Calculated properties

r²SCAN and r²SCAN+rVV10 gives MoS4Se2W2 (P3m1, #156) a highest LO frequency of the IR-active modes of 435 cm^-1.
DFT (r2SCAN) predicts that Ba2O4Ta (I4/mmm, #139) has a plasma energy ħω_p along a of 3.8 eV and a ħω_p,c of 2.4 eV.